Computed values

* CsCrBr2Cl (Cc): r2SCAN+U net spin moment 0.00 Bohr magnetons per atom
* NiPdSi (Pnma): r2SCAN volume per atom 12.4 Å3/atom
* La₃Au₃Sb₄ (I4̄3d), compare: mixture: PBE against the same mixture E(compound) − E(competing-phase mixture) in DFT-PBE -61 meV/atom
* Ti₂Cd₅Zn₂B₂ (P6̄m2): r2SCAN net spin moment 0.00 Bohr magnetons per atom
* Rb₂LiSn₄ (P422): PBE formation energy -0.13 eV/atom
* Ba2NI (R-3m): DD-r2SCANH with spin-orbit coupling Eg^dir − Eg (DD-r2SCANH) 0.00 eV
* LiLuSi2O6 (C2/c): G0W0@r2SCAN, before the exciton calculated fundamental gap from G0W0 without electron–hole interaction 8.39 eV
* GaI₂Br (C2/m): optB86b-vdW calculated minimum direct band gap 2.09 eV
* TiAs (P6₃/mmc): r2SCAN+rVV10 formation energy -1.08 eV/atom
* FeF3 (Fd-3m): r2SCAN+U net spin moment 0.00 Bohr magnetons per atom
* NaMnB₂O₅ (P1̄): r2SCAN+U density ρ 3.17 g/cc, decomposition energy (negative if stable) 62 meV/atom
* LuAu₂Zn (R3̄m): r2SCAN density ρ 13.98 g/cc, decomposition energy (negative if stable) 53 meV/atom, cohesive energy Ec 3.81 eV/atom, electronic DOS g(EF) 0.39 per eV per atom
* RbKTe₂ (P6̄2m): r2SCAN+rVV10 net spin moment 0.00 Bohr magnetons per atom
* LuOCl (R3̄m): HSE06 volume per atom 20.2 Å3/atom
* MgZnBe4N4 (P-3m1): HSEsol calculated band-gap energy 5.01 eV
* Rb₂CuNiF₆ (C2): r2SCAN+U calculated band-gap energy 1.21 eV
* BiSbS2Cl2 (Pmc21): r2SCAN+D4 volume per atom 25.8 Å3/atom
* W₂Mn₇B₆ (P4̄2₁m): r2SCAN formation energy -0.34 eV/atom
* U₄Tc₇Ge₆ (Im3̄m): PBE largest atomic magnetic moment 0.40 Bohr magnetons, Js 0.06 T, abs(P(EF)) 46 %, energy advantage of parallel spin alignment over the best alternative arrangement 4 meV per magnetic atom
* (P₄N₄Br₈)(BrCl)₂ (P1̄): HSE06 calculated minimum direct band gap 3.90 eV
* Mn₃(NH₃)S₃ (P2₁/m): r2SCAN+rVV10 largest atomic magnetic moment 4.28 Bohr magnetons, Js 0.00 T, energy advantage of parallel spin alignment over the best alternative arrangement -114.5 meV per magnetic atom
* Cu₅FeS₄ (P4̄2m): r2SCAN net spin moment 0.00 Bohr magnetons per atom
* LuAgSe2 (P212121): r2SCAN r2SCAN high-frequency relative permittivity 7.75
* Na6PdI8 (Fm-3m): r2SCAN+rVV10 largest atomic magnetic moment 1.01 Bohr magnetons, Js 0.00 T, energy advantage of parallel spin alignment over the best alternative arrangement -19.5 meV per magnetic atom
* BaRh₂Sb₂ (I4/mmm): r2SCAN+rVV10 volume per atom 24.5 Å3/atom
* AuVS₂ (R3m): r2SCAN G-modulus 39 GPa, Young's modulus 100 GPa
* AlTeI (P2₁/m): r2SCAN+rVV10 formation energy -0.63 eV/atom
* KAlH₄P₄O₁₄ (P1̄): r2SCAN+rVV10 formation energy -2.23 eV/atom
* SrMnAsF (P4/nmm): r2SCAN+rVV10 density ρ 5.15 g/cc, decomposition energy (negative if stable) -64 meV/atom, cohesive energy Ec 4.58 eV/atom
* LuRuB₂ (Pnma): r2SCAN density ρ 10.37 g/cc, cohesive energy Ec 6.43 eV/atom, electronic DOS g(EF) 0.575 per eV per atom
* WCl₃ (P6₃/mcm): r2SCAN+U+rVV10 formation energy -1.05 eV/atom
* Fe₂WAl (Fm3̄m): r2SCAN net spin moment 0.00 Bohr magnetons per atom